TlInF<sub>6</sub> (No. 148)
functional: r2SCAN
hole DOS mass: 11.86 mₑ
splitting between the top two valence bands at the VBM: 0.00 eV
smallest separation ΔE<sub>min</sub> to the next band for near-edge hole states: 0.00 eV
absolute VBM offset between spin channels: 0.00 eV